Crystal & Symmetry & Case & Theory & net Bader charge on Ge in the ground state [e] & Change in Ge Bader charge relative to the perfect crystal [e] \\
\hline
diamond-cubic Ge & No. 227 & point defect Ti_Ge, at the measured lattice, charge 0, atom: Ge with 3 Ge at 2.45 Å and 1 Ti at 2.52 Å, 2.5 Å from the defect & DFT (r2SCAN) & -0.36 & -0.36 \\